crystal	case	method	remark	ΔE_ads (negative means binding) [eV]
H2Se(ads) on a-SiO2, OH site density 4.1 /nm²	0.69 intact molecules per nm²	r2SCAN+rVV10	this method missed its lab check; one small patch, and a learned potential made the glass; the surface is metastable, as it has a lower form	-0.50
tBuNH2 adsorbed on Si(100)-(2×1), with one Cl on each dimer atom	coverage 0.85 per nm², intact	rev-vdW-DF2//r2SCAN+rVV10	not checked against measurements; at best metastable, as a reacted form is lower in r2SCAN+rVV10	-0.26
RuCp2 adsorbed on chlorinated monoclinic HfO2(-111), with 2.3 terminal Cl and 6.9 bridging Cl per nm²	0.76 intact molecules per nm²	RPA@PBEsol//r2SCAN+rVV10	not checked against measurements	-0.42
AlCl3 adsorbed on amorphous Al2O3 with 7.2 OH per nm²	coverage 0.90 per nm², intact	rev-vdW-DF2//r2SCAN+rVV10	not checked against measurements; one small patch, and a learned potential made the glass; counts from the monomer, though the vapour can be largely dimers; the surface is metastable, as it has a lower form; a bond of the surface opens	-2.41